Calculated properties

Within r2SCAN, Ag3Zn4Ga2 (space group P3m1) is found to have a ħω_p (intraband, unscreened) of 6.98 eV, a minimum unscreened plasma energy over polarizations of 6.78 eV, an energy of the lowest plasmon mode of 11.36 eV, a −ε′/ε″ (633 nm) of 1.1, a total solar absorptance of an opaque surface of 18 % and a visible transmittance T_vis at a film thickness of 10 nm of 15 %. Nb2VFe (space group P4/mmm) was studied in r2SCAN, where its ħω_p (intraband, unscreened) equals 5.87 eV, its minimum unscreened plasma energy over polarizations equals 5.41 eV, its energy of the lowest plasmon mode equals 10.96 eV, its total solar absorptance of an opaque surface equals 36 %, its visible transmittance T_vis at a film thickness of 10 nm equals 16 % and its spectral width of the hyperbolic regime equals 0.00 eV. Within r²SCAN+rVV10, ScBi (space group P63/mmc) is found to have a ħω_p (intraband, unscreened) of 2.27 eV, a minimum unscreened plasma energy over polarizations of 2.11 eV, an energy of the lowest plasmon mode of 15.45 eV, a total solar absorptance of an opaque surface of 55 %, a visible transmittance T_vis at a film thickness of 10 nm of 26 % and a spectral width of the hyperbolic regime of 0.00 eV. Within r²SCAN+rVV10, Br5 C2 La4 (space group Immm) is found to have a ħω_p (intraband, unscreened) of 1.77 eV, a minimum unscreened plasma energy over polarizations of 0.26 eV, an energy of the lowest plasmon mode of 1.05 eV, an interband absorption onset energy of 0.49 eV, a width of the transparency window above the plasmon of 0.40 eV and a total solar absorptance of an opaque surface of 73 %. Cu2 Mo1 Pd9 (space group P4/mmm) was studied in r2SCAN, where its ħω_p (intraband, unscreened) equals 3.61 eV, its minimum unscreened plasma energy over polarizations equals 3.26 eV, its energy of the lowest plasmon mode equals 8.21 eV, its −ε′/ε″ (633 nm) equals 0.46, its total solar absorptance of an opaque surface equals 30 % and its visible transmittance T_vis at a film thickness of 10 nm equals 17 %. TiNb2P (space group Cmcm) was studied in r2SCAN, where its ħω_p (intraband, unscreened) equals 3.60 eV, its minimum unscreened plasma energy over polarizations equals 3.52 eV, its energy of the lowest plasmon mode equals 20.29 eV, its total solar absorptance of an opaque surface equals 43 %, its visible transmittance T_vis at a film thickness of 10 nm equals 18 % and its spectral width of the hyperbolic regime equals 0.00 eV. ScZr2Zn (space group Immm) was studied in r2SCAN, where its ħω_p (intraband, unscreened) equals 3.73 eV, its minimum unscreened plasma energy over polarizations equals 2.99 eV, its energy of the lowest plasmon mode equals 6.03 eV, its −ε′/ε″ (633 nm) equals 0.06, its total solar absorptance of an opaque surface equals 40 % and its visible transmittance T_vis at a film thickness of 10 nm equals 20 %. Within r2SCAN, Ge3 Pt4 Sb1 Y2 (space group P-4m2) is found to have a ħω_p (intraband, unscreened) of 4.04 eV, a minimum unscreened plasma energy over polarizations of 3.57 eV, an energy of the lowest plasmon mode of 15.61 eV, a total solar absorptance of an opaque surface of 46 %, a visible transmittance T_vis at a film thickness of 10 nm of 29 % and a spectral width of the hyperbolic regime of 0.00 eV. Within r2SCAN, Co1 Ta1 Zn1 (space group Cmcm) is found to have a ħω_p (intraband, unscreened) of 4.04 eV, a minimum unscreened plasma energy over polarizations of 3.84 eV, an energy of the lowest plasmon mode of 16.85 eV, a total solar absorptance of an opaque surface of 43 %, a visible transmittance T_vis at a film thickness of 10 nm of 17 % and a spectral width of the hyperbolic regime of 0.00 eV. Within r2SCAN, Ti2CuGa3 (space group Cm) is found to have a ħω_p (intraband, unscreened) of 2.54 eV, a minimum unscreened plasma energy over polarizations of 1.88 eV, an energy of the lowest plasmon mode of 15.53 eV, a total solar absorptance of an opaque surface of 48 %, a visible transmittance T_vis at a film thickness of 10 nm of 30 % and a spectral width of the hyperbolic regime of 0.00 eV. Within r2SCAN, Cu1 Mn1 Pd2 (space group P4/mmm) is found to have a ħω_p (intraband, unscreened) of 5.84 eV, a total solar absorptance of an opaque surface of 40 %, a visible transmittance T_vis at a film thickness of 10 nm of 17 %, a spectral width of the hyperbolic regime of 0.00 eV and an average interband ε₂ between 800 and 2500 nm of 12. Within r2SCAN, Fe1 Ga1 Ir2 (space group I4/mmm) is found to have a ħω_p (intraband, unscreened) of 4.67 eV, a minimum unscreened plasma energy over polarizations of 4.37 eV, an energy of the lowest plasmon mode of 20.39 eV, a total solar absorptance of an opaque surface of 47 %, a visible transmittance T_vis at a film thickness of 10 nm of 16 % and a spectral width of the hyperbolic regime of 0.00 eV. Al1 Mg1 Pd2 Sr2 (space group Ibam) was studied in r2SCAN, where its ħω_p (intraband, unscreened) equals 4.08 eV, its minimum unscreened plasma energy over polarizations equals 2.44 eV, its energy of the lowest plasmon mode equals 7.33 eV, its −ε′/ε″ (633 nm) equals 1.0, its total solar absorptance of an opaque surface equals 31 % and its visible transmittance T_vis at a film thickness of 10 nm equals 42 %. Within r2SCAN, Ba2 Ca1 Pt9 (space group R-3m) is found to have a ħω_p (intraband, unscreened) of 3.07 eV, a minimum unscreened plasma energy over polarizations of 2.38 eV, a −ε′/ε″ (633 nm) of 0.26, a total solar absorptance of an opaque surface of 40 %, a visible transmittance T_vis at a film thickness of 10 nm of 24 % and a spectral width of the hyperbolic regime of 0.00 eV. Within r2SCAN, B6 Nb1 V2 (space group P6/mmm) is found to have a ħω_p (intraband, unscreened) of 6.03 eV, a minimum unscreened plasma energy over polarizations of 5.55 eV, a −ε′/ε″ (633 nm) of 0.44, a total solar absorptance of an opaque surface of 35 %, a visible transmittance T_vis at a film thickness of 10 nm of 29 % and a spectral width of the hyperbolic regime of 0.00 eV. Within r2SCAN, Ca2 Ge2 Pd1 (space group C2/m) is found to have a ħω_p (intraband, unscreened) of 3.36 eV, a minimum unscreened plasma energy over polarizations of 2.08 eV, an energy of the lowest plasmon mode of 13.82 eV, a total solar absorptance of an opaque surface of 52 %, a visible transmittance T_vis at a film thickness of 10 nm of 31 % and a spectral width of the hyperbolic regime of 0.00 eV. Within r²SCAN+rVV10, Ag2 Br7 Rb2 Tl1 (space group I4/mmm) is found to have a ħω_p (intraband, unscreened) of 2.42 eV, a minimum unscreened plasma energy over polarizations of 0.28 eV, an energy of the lowest plasmon mode of 1.58 eV, a width of the transparency window above the plasmon of 0.00 eV, a total solar absorptance of an opaque surface of 68 % and a visible transmittance T_vis at a film thickness of 10 nm of 92 %. Within r2SCAN, Au2 Ba1 Mg1 (space group R-3m) is found to have a ħω_p (intraband, unscreened) of 4.87 eV, a minimum unscreened plasma energy over polarizations of 3.46 eV, an energy of the lowest plasmon mode of 7.32 eV, a −ε′/ε″ (633 nm) of 0.44, a total solar absorptance of an opaque surface of 39 % and a visible transmittance T_vis at a film thickness of 10 nm of 42 %. Ru4 Sc3 V1 (space group P4/mmm) was studied in r2SCAN, where its ħω_p (intraband, unscreened) equals 5.41 eV, its minimum unscreened plasma energy over polarizations equals 4.05 eV, its energy of the lowest plasmon mode equals 11.01 eV, its total solar absorptance of an opaque surface equals 40 %, its visible transmittance T_vis at a film thickness of 10 nm equals 18 % and its spectral width of the hyperbolic regime equals 0.00 eV. ScRhP (space group Pnma) was studied in r2SCAN, where its ħω_p (intraband, unscreened) equals 2.92 eV, its minimum unscreened plasma energy over polarizations equals 2.06 eV, its energy of the lowest plasmon mode equals 20.07 eV, its total solar absorptance of an opaque surface equals 52 %, its visible transmittance T_vis at a film thickness of 10 nm equals 27 % and its spectral width of the hyperbolic regime equals 0.00 eV. C1 V3 (space group Cmcm) was studied in r2SCAN, where its ħω_p (intraband, unscreened) equals 3.97 eV, its minimum unscreened plasma energy over polarizations equals 3.82 eV, its energy of the lowest plasmon mode equals 14.01 eV, its total solar absorptance of an opaque surface equals 42 %, its visible transmittance T_vis at a film thickness of 10 nm equals 16 % and its spectral width of the hyperbolic regime equals 0.00 eV. La2Au3SnGe4 (space group P-4m2) was studied in r2SCAN, where its ħω_p (intraband, unscreened) equals 3.97 eV, its minimum unscreened plasma energy over polarizations equals 2.33 eV, its energy of the lowest plasmon mode equals 13.03 eV, its −ε′/ε″ (633 nm) equals 0.18, its total solar absorptance of an opaque surface equals 38 % and its visible transmittance T_vis at a film thickness of 10 nm equals 20 %. Within r²SCAN+rVV10, Au1 Bi1 Mg1 (space group F-43m) is found to have a ħω_p (intraband, unscreened) of 4.18 eV, an energy of the lowest plasmon mode of 12.07 eV, a total solar absorptance of an opaque surface of 50 %, a visible transmittance T_vis at a film thickness of 10 nm of 25 % and an average interband ε₂ between 800 and 2500 nm of 15. Within r2SCAN, Bi1 C1 Ca1 Y2 (space group P4/mmm) is found to have a ħω_p (intraband, unscreened) of 3.43 eV, a minimum unscreened plasma energy over polarizations of 3.27 eV, an energy of the lowest plasmon mode of 13.33 eV, a total solar absorptance of an opaque surface of 59 %, a visible transmittance T_vis at a film thickness of 10 nm of 47 % and a spectral width of the hyperbolic regime of 0.00 eV.